As<sub>4</sub>BeSn<sub>2</sub>Zn (space group #82)
functional: r2SCAN
elastic constant (C16): 0.2 GPa

cotunnite-type BaH<sub>2</sub>, hole carriers
functional: r2SCAN + spin-orbit coupling
highest power factor over relaxation time (300 K): 9.5 ×10¹⁰ W/(m K² s)
highest power factor over relaxation time (600 K): 21 ×10¹⁰ W/(m K² s)
highest power factor over relaxation time (900 K): 30 ×10¹⁰ W/(m K² s)

scheelite LuO<sub>4</sub>V, calculated at 600 K
functional: r2SCAN
lattice thermal conductivity: 3.4 W/(m K)
isotopically pure lattice thermal conductivity: 3.4 W/(m K)
lattice thermal conductivity in 100 nm grains: 2.8 W/(m K)
lattice thermal diffusivity: 1.0 mm²/s
isochoric heat capacity: 3.34 MJ/(m³ K)
heat capacity weighted anharmonic linewidth percent of frequency: 3.8

Bi<sub>2</sub>InO<sub>6</sub>Sc (space group #146)
functional: r2SCAN
refractive indices for light polarised (across c): 2.340
refractive indices for light polarised (along c): 2.265

apatite-type Ca<sub>5</sub>FO<sub>12</sub>V<sub>3</sub>
functional: r2SCAN
remark: has imaginary modes; without LO-TO splitting
top optical phonon: 944 cm⁻¹

RbKCa2Sb2 (space group P4mm)
functional: r2SCAN+rVV10
rms displacement at 298 K (Rb, c): 0.151 Å
rms displacement at 298 K (Rb, perpendicular to c): 0.194 Å
rms displacement at 298 K (K, c): 0.164 Å
rms displacement at 298 K (K, perpendicular to c): 0.232 Å
rms displacement at 298 K (Ca, c): 0.146 Å
rms displacement at 298 K (Ca, perpendicular to c): 0.115 Å

Cu<sub>2</sub>MgSSe<sub>3</sub>Si (space group #8), calculated at 300 K
functional: r2SCAN
lattice thermal conductivity within one 100 nm grain (a): 2.4 W/(m K)
lattice thermal conductivity within one 100 nm grain (b): 2.1 W/(m K)
lattice thermal conductivity within one 100 nm grain (c): 2.1 W/(m K)

ordered Mg<sub>0.5</sub>Cd<sub>0.5</sub>Te (space group #156), CB electrons
functional: HSE06 + spin-orbit coupling
highest power factor over relaxation time (300 K): 15 ×10¹⁰ W/(m K² s)
highest power factor over relaxation time (600 K): 37 ×10¹⁰ W/(m K² s)
highest power factor over relaxation time (900 K): 62 ×10¹⁰ W/(m K² s)